Computed values

| crystal | symmetry | system | method | remark | result |
|---|---|---|---|---|---|
| orthorhombic CuZn7O8 | Amm2 | - | AM05 | doubtful: the run may have ended in a false, metastable or unconverged electronic or spin state | N(E) within ~0.4 eV of E_F 0.249 states/eV per atom; highest spin moment of any atom 0.000 Bohr magnetons |
| orthorhombic Y2Ni8GaAl | Cmmm | (010)-plane biaxial strain: +0.5% | DFT-PBE | - | N(E) within ~0.4 eV of E_F 0.668 states/eV per atom |
| trigonal Pb2Si6C7Ge | P3m1 | -3.6% (0001) biaxial strain, out-of-plane dimension fixed | rev-vdW-DF2 | - | N(E) within ~0.4 eV of E_F 0.173 states/eV per atom; energy relative to the unstrained structure 40.17 meV/atom; avg. in-plane stress (+ = tension) -12.96 GPa |
| monoclinic TiTaNbC3 | Pm | - | MS2 | - | N(E) within ~0.4 eV of E_F 0.311 states/eV per atom |
| CaCl2-type vanadium dioxide | Pnnm | - | PBE+D2 | - | N(E) within ~0.4 eV of E_F 0.545 states/eV per atom; DOS spin polarization near E_F 85.68 %; highest spin moment of any atom 0.841 Bohr magnetons |
| monoclinic NbVWS8 | Cm | - | DFT (r2SCAN) | - | N(E) within ~0.4 eV of E_F 0.268 states/eV per atom |
| tetragonal InHgS | P4/mmm | - | DFT (LDA) | doubtful | N(E) within ~0.4 eV of E_F 0.440 states/eV per atom |
| monoclinic HfWO4 | P21/c | -1% [010] uniaxial strain | DFT-PBE | - | N(E) within ~0.4 eV of E_F 0.599 states/eV per atom; energy relative to the unstrained structure 0.437 meV/atom; uniaxial stress (tension positive) -1.087 GPa |
| CaNi4O8 | R-3m | - | DFT (LDA) | doubtful | N(E) within ~0.4 eV of E_F 0.519 states/eV per atom; DOS spin polarization near E_F 27.24 % |
| monoclinic HfZr5C3N3 | Cm | at the lattice parameters of HfTi5C3N3 | DFT-PBEsol | - | N(E) within ~0.4 eV of E_F 0.205 states/eV per atom |
| TiHf2NbO8 | Cmmm | - | DFT-PBEsol | doubtful | N(E) within ~0.4 eV of E_F 0.312 states/eV per atom; DOS spin polarization near E_F 51.18 % |
| orthorhombic TaReS2Te2 | Imm2 | - | DFT-PBEsol | - | N(E) within ~0.4 eV of E_F 0.482 states/eV per atom |
| monoclinic Ru3IrO8 | C2/m | (001)-plane biaxial strain: +1.5% | DFT (r2SCAN) | - | N(E) within ~0.4 eV of E_F 0.476 states/eV per atom; avg. in-plane stress (+ = tension) 4.861 GPa |
| orthorhombic dicobalt germanide (Co2Ge) | Pnma | - | LDA (VWN) | - | N(E) within ~0.4 eV of E_F 1.112 states/eV per atom; DOS spin polarization near E_F -12.06 %; highest spin moment of any atom 0.373 Bohr magnetons |
| HfZr3Cu2 | P2/m | +3% shear strain between [001] and [010] | DFT (r2SCAN) | - | N(E) within ~0.4 eV of E_F 0.615 states/eV per atom |
| Si3CGe2 | Cm | - | DFT (r2SCAN) | - | N(E) within ~0.4 eV of E_F 0.113 states/eV per atom |
| trigonal ordered W0.375Mo0.625N | P3m1 | - | DFT-PBE | doubtful: the average over energy may be far from the value at the Fermi level itself, and can even change the other way | N(E) within ~0.4 eV of E_F 0.400 states/eV per atom |
| monoclinic CoNi3Si8 | C2/m | - | DFT-PBE | - | N(E) within ~0.4 eV of E_F 0.193 states/eV per atom |
| WTiAl10 | P312 | - | DFT-PBEsol | doubtful | N(E) within ~0.4 eV of E_F 0.473 states/eV per atom |
| Ca2NiH4 | Cmmm | - | DFT (r2SCAN) | - | N(E) within ~0.4 eV of E_F 0.293 states/eV per atom |
| monoclinic HfZrAs2P2 | Pm | +2.4% [100] uniaxial strain | DFT-PBE | - | N(E) within ~0.4 eV of E_F 0.163 states/eV per atom; energy relative to the unstrained structure 5.353 meV/atom; uniaxial stress (tension positive) 4.028 GPa |
| hexagonal Ti2V2AlN3 | P63mc | at 12 GPa | DFT (r2SCAN) | - | N(E) within ~0.4 eV of E_F 0.536 states/eV per atom |
| orthorhombic TaNbW2S8 | Pmm2 | (010)-plane biaxial strain: +4.5% | r2SCAN+rVV10 | doubtful | N(E) within ~0.4 eV of E_F 0.369 states/eV per atom |
| hexagonal TaTi2C2Si | P-6m2 | +1.6% [11-20] uniaxial strain | LAK | - | N(E) within ~0.4 eV of E_F 0.343 states/eV per atom |